Sc5SiSe5 (C2/m) was studied in r2SCAN, where its mean Bader atomic volume of scandium equals 11.1 Å^3, its mean Bader atomic volume of silicon equals 30.2 Å^3 and its mean Bader atomic volume of selenium equals 31.3 Å^3.

Within r2SCAN, Na7Ta(SO4)6 (R-3) is found to have a mean Bader atomic volume of sodium of 9.1 Å^3, a mean Bader atomic volume of tantalum of 8.9 Å^3, a mean Bader atomic volume of sulfur of 3.6 Å^3 and a mean Bader atomic volume of oxygen of 16.8 Å^3.

Within r2SCAN, Ca3Pd3Ga8 (Immm) is found to have a mean Bader atomic volume of calcium of 13.6 Å^3, a mean Bader atomic volume of palladium of 21.2 Å^3 and a mean Bader atomic volume of gallium of 19.5 Å^3.

Within r2SCAN, Hf3Pd2Zr (P4mm, #99) is found to have a mean Bader atomic volume of hafnium of 17.4 Å^3, a mean Bader atomic volume of zirconium of 17.0 Å^3 and a mean Bader atomic volume of palladium of 22.6 Å^3.

Within r2SCAN, Au4CaGa2In (R-3m, #166) is found to have a mean Bader atomic volume of calcium of 14.0 Å^3, a mean Bader atomic volume of gold of 25.3 Å^3, a mean Bader atomic volume of indium of 18.3 Å^3 and a mean Bader atomic volume of gallium of 15.4 Å^3.

Within r2SCAN+U, Ca2CoO6Sb (P2_1/c, #14) is found to have a mean Bader atomic volume of calcium of 11.3 Å^3, a mean Bader atomic volume of cobalt of 7.6 Å^3, a mean Bader atomic volume of antimony of 8.8 Å^3 and a mean Bader atomic volume of oxygen of 12.8 Å^3.

Within r2SCAN, AlIr6Sc5 (Immm, #71) is found to have a mean Bader atomic volume of scandium of 9.2 Å^3, a mean Bader atomic volume of iridium of 23.4 Å^3 and a mean Bader atomic volume of aluminum of 5.8 Å^3.

Within r2SCAN+rVV10, C3H7ClFN (P21/c) is found to have a mean Bader atomic volume of carbon of 7.8 Å^3, a mean Bader atomic volume of hydrogen of 4.7 Å^3, a mean Bader atomic volume of nitrogen of 11.0 Å^3, a mean Bader atomic volume of chlorine of 32.6 Å^3 and a mean Bader atomic volume of fluorine of 14.8 Å^3.

Within r2SCAN, Ni15Sb4Ti (P4/mmm, #123) is found to have a mean Bader atomic volume of titanium of 9.0 Å^3, a mean Bader atomic volume of nickel of 11.5 Å^3 and a mean Bader atomic volume of antimony of 16.2 Å^3.

Within r2SCAN, Ag6Al2Sr (P4/mmm, #123) is found to have a mean Bader atomic volume of strontium of 19.8 Å^3, a mean Bader atomic volume of silver of 21.3 Å^3 and a mean Bader atomic volume of aluminum of 16.8 Å^3.

Ga3Ti5 (I4/mcm, #140) was studied in r2SCAN, where its mean Bader atomic volume of titanium equals 12.6 Å^3 and its mean Bader atomic volume of gallium equals 22.2 Å^3.

Within r2SCAN, AlIr3Si4Y2 (P-4m2, #115) is found to have a mean Bader atomic volume of yttrium of 14.5 Å^3, a mean Bader atomic volume of iridium of 25.7 Å^3, a mean Bader atomic volume of aluminum of 6.8 Å^3 and a mean Bader atomic volume of silicon of 13.8 Å^3.

Cr3GaMn2Se8 (R-3m, #166) was studied in r2SCAN, where its mean Bader atomic volume of manganese equals 15.4 Å^3, its mean Bader atomic volume of gallium equals 12.0 Å^3, its mean Bader atomic volume of chromium equals 10.9 Å^3 and its mean Bader atomic volume of selenium equals 28.7 Å^3.

Within r2SCAN, Ni2Sn3Y3 (Cmcm, #63) is found to have a mean Bader atomic volume of yttrium of 16.8 Å^3, a mean Bader atomic volume of nickel of 19.5 Å^3 and a mean Bader atomic volume of tin of 29.1 Å^3.

Within r2SCAN, V3MoRh6 (P21/m) is found to have a mean Bader atomic volume of vanadium of 9.6 Å^3, a mean Bader atomic volume of molybdenum of 13.4 Å^3 and a mean Bader atomic volume of rhodium of 15.8 Å^3.

Br2HSc (P6_3/mmc, #194) was studied in r2SCAN+rVV10, where its mean Bader atomic volume of scandium equals 9.9 Å^3, its mean Bader atomic volume of hydrogen equals 6.6 Å^3 and its mean Bader atomic volume of bromine equals 30.3 Å^3.